Task: estimate the r2SCAN meta-GGA result for a (011)-oriented surface of NaLiAu₂Ge₂ (#44) (remark: on the NaAu side of (011), next to Au).
Answer: H₂ dissociation barrier starting from the gas-phase molecule at the r2SCAN level 0.72 eV, final-state energy for H₂ dissociation onto adjacent sites (r2SCAN) 0.17 eV and TS energy for H₂ bond scission calculated with the r2SCAN meta-GGA 0.72 eV

Task: estimate the r2SCAN meta-GGA result for a (121)-oriented surface of Ba₃Ag₄Sn₄ (#71).
Answer: surface energy 0.6 J/m^2

Task: estimate the r2SCAN meta-GGA result for a neutral iron vacancy (V(Fe)) in Fe₆Ga₂Al (#12) (Fe-rich chemical potentials).
Answer: E_f 1.3 eV

Q: What does r2SCAN meta-GGA give for a dilute Pt impurity in FeIr₂ (#71)?
A: The platinum heat of solution is -0.30 eV, the Pt solution enthalpy at saturation is 0.01 eV and the ΔV per Pt atom is 3.6 Å3.

Task: estimate the vdW-DF3-opt2 result for MgTe₂ (#164).
Answer: total magnetic moment per atom 0.0 Bohr magnetons per atom

Task: estimate the an optimally tuned hybrid (PBE-based) result for SrO3 (Aea2).
Answer: tuned amount of Fock exchange in the short range 41.4 % and position variance ⟨r²⟩ − ⟨r⟩² of the tuning Wannier function 2.40 Å²

Q: What does the study of a defect in HSE06 (with r²SCAN's lattice and size correction) give for phosphorus on the zirconium site (P(Zr)) in monoclinic ZrO₂?
A: The acceptor transition level of the defect above the valence band maximum (HSE06) is 2.88 eV, the HSE06-calculated depth ΔE of the deepest defect level from the closer of Ec and Ev is 2.38 eV and the P donor level below the conduction band minimum (HSE06) is 2.38 eV.

Task: estimate the r2SCAN meta-GGA result for P2-NaCoO2 (P63/mmc).
Answer: volume per atom 9 A^3/atom

Task: estimate the HSEsol result for Cs₄PrSc₃P₈S₂₈ (#5).
Answer: mass per unit volume 2.76 g/cm3 and ΔE vs. competing phases 15 meV/atom

Task: estimate the r2SCAN meta-GGA result for the (502) surface of LaPtSi (P213).
Answer: workfunction 3.5 eV

Task: estimate the r²SCAN+rVV10 result for Sc3GeTe2 (Fddd).
Answer: G 47 GPa and Young modulus 115 GPa

Task: estimate the r2SCAN meta-GGA result for a (010)-oriented surface of Ru₂Ir (#63).
Answer: workfunction 5.3 eV